DFT results

| compound | space group | system | experiment | functional | remark | result |
|---|---|---|---|---|---|---|
| Co3Ni | P63/mmc | at 8 GPa | - | DFT (PBEsol) | - | net moment 1.35 μB per atom |
| CTe<sub>14</sub> | R-3m | - | - | HSE06+D3 | - | density 4.811 g/cm³; mean distance to the nearest neighbour 2.564 Å; lattice constant a 12.67 Å; lattice constant c 13.40 Å; mean distance from the Te site to its first shell of neighbours 2.667 Å |
| KMg<sub>4</sub>As<sub>3</sub> | P4/mmm | - | - | r2SCAN meta-GGA | - | density 2.949 g/cm³; mean distance to the nearest neighbour 2.772 Å; lattice constant a 4.430 Å; lattice constant c 10.36 Å; mean distance from the Mg site to its 4 nearest neighbours 2.692 Å |
| V<sub>3</sub>C | Pmmn | - | - | r2SCAN meta-GGA | - | energy of formation -0.40 eV per atom |
| Ta2CrRu | P4/mmm | - | - | DFT (PBEsol) | - | elastic constant C13 157.9 GPa; elastic constant C33 467.5 GPa; elastic constant C44 79.42 GPa; Poisson's ratio (Hill average) 0.322; longitudinal speed of sound in a polycrystal 5.294 km/s; transverse speed of sound in a polycrystal 2.713 km/s |
| Hf<sub>2</sub>Fe<sub>2</sub>Zn | Immm | - | - | SevenNet-l3i5 (machine-learned potential) | - | shear modulus (Hill average) 33.08 GPa; Young's modulus (Hill average) 92.32 GPa; Poisson's ratio (Hill average) 0.396; longitudinal speed of sound in a polycrystal 4.112 km/s; transverse speed of sound in a polycrystal 1.710 km/s; elastic Debye temperature 230.1 K |
| copper germanium telluride | Cm | - | - | MACE-MPA-0 (machine-learned potential) | - | volume 28.0 Å³ per atom |
| Zr<sub>2</sub>Ti<sub>2</sub>Ag | Cmmm | - | - | r2SCAN meta-GGA | - | energy of formation 0.02 eV per atom |
| wurtzite cadmium sulphide | P6<sub>3</sub>mc | under uniaxial strain of -0.5% in the [1-100] direction | unstrained CdS (wurtzite, P63mc): hole mass 0.8 m_e | mBEEF | - | hole mass (harmonic mean over directions) 0.477 m_e; energy relative to the unstrained cell 0.115 meV/atom; uniaxial stress, positive in tension -0.234 GPa |
| SrFe2Se4 | I4/m | - | - | SevenNet-0 (machine-learned potential) | - | bulk modulus 16 GPa |
| CrBrI<sub>2</sub> | Cmcm | - | - | r²SCAN+rVV10 | not the ground state | density 4.834 g/cm³; mean distance to the nearest neighbour 2.619 Å; lattice constant a 12.19 Å; lattice constant b 6.715 Å; lattice constant c 6.475 Å; shortest distance from Cr to another atom 2.507 Å |
| TaNbAsP | Cm | +1.5% shear strain between [100] and [010] | - | DFT (PBEsol) | - | energy relative to the unstrained cell 1.142 meV/atom; shear stress 1.512 GPa |
| Ag<sub>3</sub>AlS<sub>4</sub> | Fmm2 | - | - | r2SCAN meta-GGA | - | lattice constant a 7.908 Å; lattice constant b 7.916 Å; lattice constant c 11.23 Å; density 4.526 g/cm³; mean distance to the nearest neighbour 2.339 Å |
| Sc<sub>2</sub>MnCuAl<sub>4</sub> | Amm2 | - | - | DFT (PBEsol) | - | net moment 0.23 μB per atom |
| Hf<sub>2</sub>Pd<sub>2</sub>GaBi | P-4m2 | - | - | vdW-DF3-opt1 | without LO-TO splitting | top optical phonon 192 cm⁻¹ |
| Y<sub>3</sub>Fe<sub>3</sub>Sn | Cmcm | - | - | DFT (PBEsol) | - | net moment 0.20 μB per atom |